Simulation summary

Formula & Symmetry & Method & Remark & ω_max(Γ) [1/cm] \\
\hline
Sc2GaAl3N6 & P3m1, #156 & PET-MAD-S 1.6 (machine-learned potential) & without LO-TO splitting & 782 \\